[HSE06] corundum (Al2O3), pair made of an Al vacancy and substitutional Hf on the Al site, charge 0, spin 1, about C1 symmetry, nucleus: Hf with 6 O at 1.90 to 2.25 Å, part of the defect, 3.48 Å from the atom with the most spin: net unpaired spin inside the atomic Voronoi polyhedron = -0.001 electrons, d-orbital spin population in the atom's PAW sphere = -0.001 electrons
[r2SCAN] amorphous In-Ga-Zn-O (In:Ga:Zn = 3:1:1), In atom (bonded to 4 O; 3.09 Å from the defect) at interstitial H (charge -1; as a hydroxyl; nearest metals Ga at 2.5 Å, In at 2.7 Å, Ga at 2.7 Å, In at 2.9 Å and Ga at 3.1 Å) (remark: such values missed their lab check, which had only other elements; a learned potential made the glass; it may ionize in a larger cell; metals trap two of the electrons, and in HSE06 such forms are almost never as stable as charge +1; includes a lasting rearrangement of the glass): ¹¹⁵In NMR quadrupolar coupling parameter C_Q = 204 MHz, quadrupolar asymmetry parameter ηQ = 0.73
[LAK on r2SCAN geometries] a-GaZnO (Ga:Zn = 2:1), O atom (bonded to 2 Ga and 1 Zn at 1.80 to 2.01 Å), defect-free, quenched sample 3 (remark: such values missed their lab check; a learned potential made the glass): NQCC C_Q for ¹⁷O = 4.25 MHz
[r2SCAN+rVV10] Si(OEt)4 adsorbed on bare Pd(111), coverage 0.95 per nm², intact: shortest O_ads–Pd_surf bond distance = 2.47 angstrom, largest change in carbon-oxygen bond length on adsorption = 0.018 angstrom, largest change in carbon-hydrogen bond length on adsorption = 0.010 angstrom
[r2SCAN+rVV10//rev-vdW-DF2] Si2H6/Si-terminated NbSi2(10-12) with an Br precoverage of 6.5 nm⁻², 1.53 nm² cell (remark: the same calculation in rev-vdW-DF2 missed its lab check on clean surfaces; the surface itself rearranges; an adsorbed state may be short-lived; it may split as it lands; it binds differently on the clean surface): ΔE_ads relative to the clean surface (positive = weaker adsorption) = 0.66 eV
[optB88-vdW//rev-vdW-DF2] AlCl2F* → AlCl2* + F* on Al/Ir-terminated IrAl(110) with 11.7 F/nm² preadsorbed, 1.02 nm² cell (remark: the same calculation in rev-vdW-DF2 missed its lab check on clean surfaces' barriers; the layer has a lower arrangement that the search missed; the surface itself rearranges; the layer rearranges into a higher form than its reference, and a lower one may exist; may include a further rebuilding of the surface; any barrier to entering the layer is left out; only an estimate, as no saddle converged): apparent activation barrier, referenced to the gas-phase reactant = -0.17 eV
[r2SCAN] monoclinic Sn4Ni3 in C2/m, Ni3Sn4-type structure, axes b < c < a, β = 105°, in tension along [001], other stresses relaxed: transverse strain ε_[010] under an applied tensile strain of 1% = -0.4 %, transverse strain ε_[010] under an applied tensile strain of 2.5% = -0.9 %, transverse strain ε_[010] under an applied tensile strain of 5% = -1.9 %, transverse strain ε_[010] under an applied tensile strain of 7.5% = -3.1 %, transverse strain ε_[010] under an applied tensile strain of 8.8% = -3.7 %, transverse strain ε_[010] under an applied tensile strain of 10% = -4.3 %
[r2SCAN] a-InZnO (In:Zn = 2:1), In atom (bonded to 6 O; 3.33 Å from the defect) at an O vacancy (charge +2; the missing O was bonded to 4 In; nearest metals In at 2.1 Å, In at 2.3 Å, In at 2.5 Å, In at 2.6 Å and In at 3.3 Å) (remark: such values missed their lab check, which had only other elements; a learned potential made the glass): ¹¹⁵In NMR quadrupolar coupling parameter C_Q = 209 MHz, quadrupolar asymmetry parameter ηQ = 0.31
[PBEsol on HSE06 geometries] baddeleyite (ZrO2), pair made of an interstitial H atom and substitutional Y on the Zr site, charge -1, spin 1/2, about C1 symmetry, nucleus: Zr with 7 O at 2.05 to 2.29 Å, 5.7 Å from the atom with the most spin (remark: hardly checked against measurements for such a metal; this charge is never the stable one; the orbital term is left out, and may be large; the isotropic part lacks core polarization): ⁹¹Zr dipolar hyperfine term T (A∥ = a_iso + 2T) = 0.56 MHz
[r2SCAN] diffusion of As along the Σ11 (113)[1-10] symmetric tilt GB in fcc Ir (remark: this method missed its lab check; may depend on the cell's width): Em(As_Ir–V_Ir) along [33-2] = 2.50 eV
[HSE06] O vacancy near the interface of monoclinic-phase ZrO2(001) on an amorphous SiO2 layer, 0.8 Å into the monoclinic ZrO2 from interface 2, at a site bonded to 2 Zr (remark: one site in one model; this method missed its lab check): vertical level above the valence band of monoclinic ZrO2, charge -1 to 0 = 4.15 eV, relaxation energy after the vertical transition from charge -1 to 0 = 0.92 eV, mass-weighted displacement ΔQ between charge states 0 and -1 = 2.7 amu^½ Å
[r2SCAN] a-InGaO (In:Ga = 1:2), Ga atom (with a share of the trapped electrons; neighbours O at 1.87, 1.97 and 2.11 Å; nearest metal In at 2.64 Å; 1.78 Å from the defect) at an O vacancy (charge 0; the missing O was bonded to 2 In and 1 Ga; nearest metals In at 1.6 Å, Ga at 1.8 Å, In at 2.7 Å, Ga at 3.0 Å and Ga at 3.3 Å) (remark: a learned potential made the glass): defect-induced increase in the s-electron population of the atom's sphere = 0.12
[HSE06] 4H-SiC, pair made of substitutional Ti on the Si site and substitutional P on the Si site, 4H polytype, charge 0, spin 1/2, on the quasi-cubic site of Si and the quasi-cubic site of Si, about C1 symmetry, nucleus: Si with 4 C at 1.84 to 1.90 Å, 3.19 Å from the atom with the most spin: net unpaired spin inside the atomic Voronoi polyhedron = 0.010 electrons, Ns↑ − Ns↓ in the atom's PAW sphere = 0.003 electrons, integrated p spin density inside the atomic PAW sphere = 0.003 electrons, d-orbital spin population in the atom's PAW sphere = 0.001 electrons
[r2SCAN+rVV10//rev-vdW-DF2] solid Sn(C6H11S)4 (C6H11S has SMILES [S-]C1CCCCC1), molecular crystal, space group P42/n, 2 formula units per primitive cell (remark: the same calculation in rev-vdW-DF2 missed its lab check on differences between like compounds; melting and decomposition are ignored; a very soft mode may overstate the entropy and pressure): base-10 logarithm of the vapor pressure in Pa at 25 °C = -10.4, base-10 logarithm of the vapor pressure in Pa at 175 °C = 0.2, base-10 logarithm of the vapor pressure in Pa at 225 °C = 2.3
[r2SCAN] amorphous In-Ga-Zn-O (In:Ga:Zn = 10:1:1), O atom (of those within 4 Å) whose 1s level changes most at an O vacancy (charge +2) (remark: such values missed their lab check; a learned potential made the glass; some sites aren't minima in HSE06; some sites include a lasting rearrangement of the glass): unsigned ¹⁷O QCC (C_Q), avg. of the 8 O(3 In, 1 Zn) sites = 2.49 MHz, average absolute quadrupolar coupling constant C_Q of O-17, 10 sites bonded to 4 In = 2.39 MHz
[binary-encounter-Bethe (BEB) theory on G0W0 levels//ωB97X-D3(BJ)] gaseous Co(SiCl3), name: (trichlorosilyl)cobalt (remark: not checked against measurements): electron-impact ionisation rate coefficient for Maxwellian electrons at kT = 2 eV = 6e-16 m³/s, electron-impact ionisation rate coefficient for Maxwellian electrons at kT = 3 eV = 4.7e-15 m³/s, electron-impact ionisation rate coefficient for Maxwellian electrons at kT = 5 eV = 2.9e-14 m³/s, electron-impact ionisation rate coefficient for Maxwellian electrons at kT = 10 eV = 1.4e-13 m³/s
[RPBE//rev-vdW-DF2] reaction Ru(acac)2(CO)2(g) + Al(CH3CH(CH2)CH3)3(g) → RuAl(s) + 9/2 CH3C(CH2)CH3(g) + 6 CO(g) + 5/2 H2(g), acac: acetylacetonate (remark: this method missed its lab check, putting depositions too far uphill): ΔE_rxn (electronic) = 5.47 eV, reaction free energy ΔG(T = 200 °C, pi = 1 bar for each gas) = -3.63 eV, reaction free energy ΔG(T = 300 °C, pi = 1 bar for each gas) = -5.28 eV, reaction free energy ΔG(T = 400 °C, pi = 1 bar for each gas) = -6.93 eV
[PBEsol] perovskite CaTiO3 with 4 K for Ca and 4 Nb for Ti in 8 formula units, one quasi-random cell, stress-free (remark: not checked against measurements; the perovskite cell's tilts and polarity may come from its cation order): ΔE vs. 0.5 CaTiO3 (perovskite) + 0.5 KNbO3 (perovskite) = 167.4 meV per formula unit
[optB88-vdW//rev-vdW-DF2] Co(CO)4 adsorbed on the Co-precovered (17.6 nm⁻²), Al/Co-terminated (110) surface of CoAl, 0.91 nm² cell (remark: the same calculation in rev-vdW-DF2 missed its lab check on clean surfaces; an adsorbed state may be short-lived; it may split as it lands): adsorption energy E_ads (negative = bound) = -4.15 eV
[ωB97X-D3(BJ)] protonolysis reaction SiH2I2(g) + CH3CH2OH(g) → SiH2IOCH2CH3(g) + HI(g): Si-O distance (new bond, first product) = 1.63 angstrom, Si–O Mayer bond order in the first product (new bond) = 1.21, Hirshfeld partial charge on the Si atom of the first product = 0.36 e, distance between the newly bonded H and I atoms in the second product = 1.61 angstrom, MBO(H–I) for the new bond in the second product = 0.99
[r2SCAN+rVV10] Pca2₁ Hf0.5Zr0.5O2 with 6.25% Al on cation sites and 3.12% H on anion sites, stress-free, one quasi-random Hf15Zr15Al2O62H2 cell (remark: not checked against measurements): calculated band gap (counting any defect levels) = 4.49 eV
[transition-state theory on rev-vdW-DF2//r2SCAN+rVV10] Si(001)-(2×1):H surface, apart from the reacting sites, reaction SiH2I2(g) → SiH2I* + I* (dissociative adsorption) at neighbouring atoms of two dimers in one row (bare Si and bare Si), 2.36 nm² cell (remark: r2SCAN+rVV10 missed its lab check on barriers; a barrierless path may exist): common logarithm of the barrier-crossing frequency per free site, in s⁻¹, from the gas at 1 Torr and 600 °C = 4.2, common logarithm of the barrier-crossing frequency per free site, in s⁻¹, from the gas at 1 Torr and 800 °C = 3.6, common logarithm of the barrier-crossing frequency per free site, in s⁻¹, from the gas at 1 Torr and 1000 °C = 3.2
[LAK on r2SCAN geometries] amorphous In-Ga-Zn oxide (In:Ga:Zn = 1:4:1), O atom (bonded to 1 In, 2 Ga and 1 Zn; 3.55 Å from the defect) at interstitial H (charge -1; as H on metal; nearest metals Zn at 1.7 Å, Zn at 1.7 Å, Ga at 2.6 Å, Ga at 3.1 Å and In at 3.3 Å) (remark: such values missed their lab check; a learned potential made the glass; usually not the lowest form at this charge): NQCC C_Q for ¹⁷O = -3.11 MHz
[optB86b-vdW on r2SCAN geometries] cubic NiSi2 in Fm-3m, substitutional Rh on the Ni site, rich limits set by the pure elements or spontaneous vacancies, ignoring other compounds (remark: not checked against measurements): defect formation energy of dissolved Rh, Ni-rich chemical potentials, bulk Rh reference = -0.55 eV, defect formation energy of dissolved Rh, Si-rich chemical potentials, bulk Rh reference = -1.53 eV
[HSE06] beta-Ga2O3, pair made of substitutional Mg on the Ga site and substitutional Al on the Ga site, charge +1, spin 1, on the Ga site with 6 O at a mean 2.00 Å and the Ga site with 6 O at a mean 2.00 Å, about C1 symmetry, nucleus: Al with 6 O at 1.88 to 2.00 Å, part of the defect, 4.9 Å from the atom with the most spin (remark: the isotropic part lacks core polarization): aluminum-27 A-tensor principal value closest to zero = -6.80 MHz, ²⁷Al principal hyperfine constant Aii (middle in magnitude) = -8.49 MHz, largest-magnitude principal component of A(²⁷Al) = -8.57 MHz
[HSE06 on r2SCAN geometries] amorphous InGaZnO4, H atom (neighbours Ga at 1.59 Å (which has 3 O), Zn at 1.88 Å (3 O); nearest O at 2.64 and 2.76 Å) at an O vacancy with one H 3.5 Å away (charge 0; as H on metal; the missing O was bonded to 1 In, 1 Ga and 2 Zn; the metals nearest to the vacant site are Zn at 1.6 Å, Ga at 2.1 Å, Zn at 2.2 Å, Zn at 2.2 Å and Zn at 3.6 Å) (remark: not checked against measurements; a learned potential made the glass; this form is never the stable one in HSE06): ¹H isotropic hyperfine coupling constant = 3.8 MHz, smallest-magnitude eigenvalue of the ¹H hyperfine matrix = 2.2 MHz, ¹H hyperfine coupling tensor principal component (intermediate in magnitude) = 2.6 MHz, ¹H hyperfine coupling tensor principal component (largest in magnitude) = 6.7 MHz
[HSE06] alpha-quartz SiO2, pair made of an O vacancy and substitutional C on the Si site, net spin 0 μB at charge +2 and 1 μB at charge +1, in a metastable form at charge +2 (remark: one charge is never the lowest (negative U); such values missed their lab check): lattice relaxation energy in charge state +2, starting from the relaxed structure of charge state +1 = 2.31 eV, lattice relaxation energy in charge state +1, starting from the relaxed structure of charge state +2 = 2.79 eV
[dielectric-dependent range-separated hybrid r2SCAN] Sb atom adsorbed on the surface of a freestanding 1T-ZrS2 monolayer (remark: a further charge may be stable): largest stable q (signed) = 2 e, most negative stable charge state = -1 e
[PBEsol with a finer k-mesh on r2SCAN+rVV10 geometries] shorted capacitor of monoclinic (P21/c) Hf0.5Zr0.5O2 (001) between Ni(001) electrodes, 8 cation planes thick, ordered alloy, clamped to the polar phase's lattice, twofold axis a along the polar phase's long axis, fcc Ni strained to fit the film, abrupt single-domain model (remark: the same calculation in HSE06 missed its lab check): n-type Schottky barrier height ΦBn (mean of the two interfaces) = 1.06 eV, EF − E_VBM (mean of both interfaces) = 2.73 eV
[HSE06] O_i point defect near the interface of a-ZrO2 on a-Al2O3, 2.7 Å into the amorphous Al2O3 from interface 1, bonded to 1 Al + 1 O at charge +2, bonded to 2 Al + 1 Zr at charge -2 (remark: one site in one model; not converged with the cell's size; its depth differs with its charge; this method missed its lab check; includes rebonding): mass-weighted displacement ΔQ between charge states 0 and -1 = 16.7 amu^½ Å
[HSE06 on r2SCAN geometries] amorphous Ga-Zn oxide (Ga:Zn = 1:5), Zn atom (bonded to 4 O; 2.86 Å from the defect) at interstitial H (charge -1; as H on metal; nearest metals Zn at 1.7 Å, Zn at 2.0 Å, Zn at 2.4 Å, Zn at 2.5 Å and Zn at 2.9 Å) (remark: such values missed their lab check; a learned potential made the glass; usually not the lowest form at this charge): C_Q(⁶⁷Zn) = -24.9 MHz
[HSE06] GaN, pair made of substitutional Mn on the Ga site and substitutional As on the N site, charge -1, spin 5/2, about C3v symmetry, nucleus: Mn with 3 N at 2.05 Å and 1 As at 2.35 Å, part of the defect and with the most spin (remark: transition-metal guests' couplings missed their lab check; the orbital term is left out, and may be large): manganese-55 hyperfine tensor eigenvalue closest to zero = -86.2 MHz, ⁵⁵Mn principal HFCC Aii (intermediate in magnitude) = -86.2 MHz, strongest principal component of the manganese-55 hyperfine interaction = -92.8 MHz, ⁵⁵Mn A_iso (core-polarisation contribution) = -218 MHz